transition-state theory on optB88-vdW//r2SCAN+rVV10 run on amorphous Si3N4 with 4.3 NH2 and 4.3 NH per nm², reaction [C6H5S]* + MoO2Cl2 → Cl* + [C6H5S]MoO2Cl at a full inhibitor layer of benzenethiol (bound by PhSH + NH2* → C6H5S* + NH3; 3.4 per nm²), less one molecule per cell,, 1.16 nm² cell, gas at 10 Pa (remark: not checked against measurements; its edge-sharing tetrahedra may be unusually reactive; one patch of a glass that a learned potential made; the slab has a lower form; with estimated vibrations) finished: log10(k/s⁻¹) from the adsorbed state at 400 °C = -2.4
transition-state theory on HSE06-D3(BJ)//r2SCAN+rVV10 run on amorphous Al2O3 with 7.2 OH per nm², reaction O-H* + AlMe2(OiPr) → O-AlMe2* + iPrOH (AlMe2(OiPr) = isopropoxodimethylaluminium) at a full inhibitor layer of acetic acid (bound by AcOH + OH* → C2H3O2* + H2O; 5.4 per nm²), less one molecule per cell,, 1.11 nm² cell, gas at 10 Pa (remark: not checked against measurements; one patch of a glass that a learned potential made; the reference layer relaxed to a lower form; the slab has a lower form; with estimated vibrations) finished: log10(k/s⁻¹) from the adsorbed state at 250 °C = -3.2
transition-state theory on rev-vdW-DF2//r2SCAN+rVV10 run on clean TiN(100), reaction [C2HN3]H* + RuO4 → [C2HN3]ORuO2(OH)* at a full inhibitor layer of 1,2,4-triazole (bound by triazole → C2H2N3* + ½ H2; 5.6 per nm²), 1.78 nm² cell, gas at 10 Pa (remark: not checked against measurements; with estimated vibrations) finished: log10(k/s⁻¹) from the adsorbed state at 250 °C = -3.2
transition-state theory on rev-vdW-DF2//r2SCAN+rVV10 run on amorphous HfO₂ surface with an OH density of 6.7 nm⁻², reaction O-H* + HfCp2Me2 → O-Hf(C5H5)Me2* + CpH (HfCp2Me2 = bis(cyclopentadienyl)dimethylhafnium) at a full inhibitor layer of butanethiol (bound by BuSH + OH* → C4H9S* + H2O; 3.3 per nm²), less one molecule per cell,, 1.19 nm² cell, gas at 10 Pa (remark: not checked against measurements; one patch of a glass that a learned potential made; with estimated vibrations) finished: log10(k/s⁻¹) from the adsorbed state at 250 °C = -0.7
transition-state theory on rev-vdW-DF2//r2SCAN+rVV10 run on clean Cu(111) surface, reaction Hf(NEtMe)4 → C12H31HfN4* + H* (by C-H scission; Hf(NEtMe)4 = tetrakis(ethylmethylamido)hafnium) at a full inhibitor layer of ethanol (bound by EtOH → C2H5O* + ½ H2; 4.7 per nm²), 1.48 nm² cell, gas at 10 Pa (remark: not checked against measurements; an unconfirmed saddle; the inhibitors move aside, over an unknown barrier; with estimated vibrations) finished: log10(k/s⁻¹) from the adsorbed state at 250 °C = -3.1
transition-state theory on HSE06-D3(BJ)//r2SCAN+rVV10 run on methylated amorphous SiO2 (a model of SiOCH), with 2.8 Si-CH3 and 1.4 OH per nm², reaction O-H* + Ru(tmm)(CO)3 → O-Ru(CO)3(tmm·H)* (Ru(tmm)(CO)3 = tricarbonyl(trimethylenemethane)ruthenium) at a full inhibitor layer of methanesulfonic acid (bound by MeSO3H + OH* → CH3SO3* + H2O; 0.7 per nm²), 1.45 nm² cell, gas at 10 Pa (remark: not checked against measurements; one patch of a glass that a learned potential made; the slab may have a lower form; with estimated vibrations) finished: log10(k/s⁻¹) from the adsorbed state at 250 °C = -12.0
transition-state theory on rev-vdW-DF2//r2SCAN+rVV10 run on 4H-SiC(0001) slab with every top-layer silicon atom terminated by one OH group, reaction O-H* + Ru(tmm)(CO)3 → O-Ru(CO)3(tmm·H)* (Ru(tmm)(CO)3 = tricarbonyl(trimethylenemethane)ruthenium), 0.98 nm² cell, gas at 10 Pa (remark: this method missed its lab check on sticking probabilities; on the hexagonally stacked one of this polytype's two terraces; with estimated vibrations) finished: log10(k/s⁻¹) from the adsorbed state at 250 °C = -5.3
transition-state theory on optB88-vdW//r2SCAN+rVV10 run on clean W(110) surface, reaction HfCp(NMe2)3 → C11H22HfN3* + H* (by C-H scission; HfCp(NMe2)3 = (cyclopentadienyl)tris(dimethylamido)hafnium) at a full inhibitor layer of hexanethiol (bound by HexSH → C6H13S* + ½ H2; 6.1 per nm²), 1.48 nm² cell, gas at 10 Pa (remark: not checked against measurements; from a constrained structure, not a true saddle; other bonds change too; the inhibitors move aside, over an unknown barrier; with estimated vibrations) finished: log10(k/s⁻¹) from the adsorbed state at 250 °C = -110.1
transition-state theory on optB88-vdW//r2SCAN+rVV10 run on clean Mo(110) surface, reaction [C4H9S]* + Mo(cht)(CO)3 → [C4H9S]Mo(cht)(CO)2* + CO (Mo(cht)(CO)3 = tricarbonyl(cycloheptatriene)molybdenum) at a full inhibitor layer of butanethiol (bound by BuSH → C4H9S* + ½ H2; 5.9 per nm²), less one molecule per cell,, 1.54 nm² cell, gas at 10 Pa (remark: not checked against measurements; a structure isn't fully relaxed; from a constrained structure, not a true saddle; with estimated vibrations) finished: log10(k/s⁻¹) from the adsorbed state at 250 °C = -37.4
transition-state theory on rev-vdW-DF2//r2SCAN+rVV10 run on clean Ru(0001) surface, reaction Hf(NMe2)4 → Hf(NMe2)3* + NMe2* (Hf(NMe2)4 = tetrakis(dimethylamido)hafnium) at a full inhibitor layer of ethanol (bound by EtOH → C2H5O* + ½ H2; 5.7 per nm²), less one molecule per cell,, 1.57 nm² cell, gas at 10 Pa (remark: not checked against measurements; an unconfirmed saddle; the inhibitors move aside, over an unknown barrier; with estimated vibrations) finished: log10(k/s⁻¹) from the adsorbed state at 250 °C = -1.9
transition-state theory on rev-vdW-DF2//r2SCAN+rVV10 run on amorphous MoO₃, OH coverage 4.1 nm⁻² (native MoOx model), reaction SiMe3(NMe2) → SiMe3* + NMe2* (SiMe3(NMe2) = (dimethylamino)trimethylsilane), 1.46 nm² cell, gas at 10 Pa (remark: this method missed its lab check on sticking probabilities; a lower, reacted state exists; an electron probably moves on adsorption; one patch of a glass that a learned potential made; the adsorbed molecule is an ion; with estimated vibrations) finished: log10(k/s⁻¹) from the adsorbed state at 250 °C = -0.5
transition-state theory on HSE06-D3(BJ)//r2SCAN+rVV10 run on Cu2O(100) with 5.6 bridging OH per nm² (a model of copper's native oxide), reaction O-[C4H12NSi]* + MoCl5 → O-MoCl4* + [C4H12NSi]Cl at a full inhibitor layer of bis(dimethylamino)dimethylsilane (bound by SiMe2(NMe2)2 + H* → SiC4H12N* + C2H7N; 1.4 per nm²), 1.43 nm² cell, gas at 10 Pa (remark: not checked against measurements; its electronic state is in doubt; with estimated vibrations) finished: log10(k/s⁻¹) from the adsorbed state at 400 °C = -4.2
transition-state theory on ωB97M-V//r2SCAN+rVV10 run on hydroxylated (1̄11) surface of monoclinic ZrO₂, with 4.5 bridging OH groups per nm², reaction O-[C5H13O2Si]* + Hf(NMe2)4 → O-Hf(NMe2)3* + [C5H13O2Si]NMe2* (Hf(NMe2)4 = tetrakis(dimethylamido)hafnium) at a full inhibitor layer of trimethoxy(propyl)silane (bound by Si(nPr)(OMe)3 + H* → SiC5H13O2* + CH4O; 2.3 per nm²), less one molecule per cell,, 1.33 nm² cell, gas at 10 Pa (remark: not checked against measurements; from a constrained structure, not a true saddle; the true top may be higher; with estimated vibrations) finished: log10(k/s⁻¹) from the adsorbed state at 250 °C = -15.7
transition-state theory on HSE06-D3(BJ)//r2SCAN+rVV10 run on amorphous Ta₂O₅ surface with an OH density of 4.7 nm⁻², reaction O-[C3H9Si]* + Ru(EtCp)2 → O-Ru(EtCp)* + [C3H9Si]EtCp (Ru(EtCp)2 = bis(ethylcyclopentadienyl)ruthenium) at a full inhibitor layer of (dimethylamino)trimethylsilane (bound by SiMe3(NMe2) + H* → SiC3H9* + C2H7N; 3.9 per nm²), less one molecule per cell,, 1.27 nm² cell, gas at 10 Pa (remark: not checked against measurements; a higher saddle may lie on the way; crowded by its periodic images; from a constrained structure, not a true saddle; one patch of a glass that a learned potential made; the slab has a lower form; with estimated vibrations) finished: log10(k/s⁻¹) from the adsorbed state at 250 °C = -18.7
transition-state theory on HSE06-D3(BJ)//r2SCAN+rVV10 run on amorphous WO3 with 4.1 OH per nm² (a model of tungsten's native oxide), reaction O-H* + MoCl5 → O-MoCl4* + HCl at a full inhibitor layer of butanethiol (bound by BuSH + OH* → C4H9S* + H2O; 4.1 per nm²), less one molecule per cell,, 1.46 nm² cell, gas at 10 Pa (remark: not checked against measurements; from a constrained structure, not a true saddle; one patch of a glass that a learned potential made; the constraint may raise the top; the true top may be higher; with estimated vibrations) finished: log10(k/s⁻¹) from the adsorbed state at 400 °C = 4.0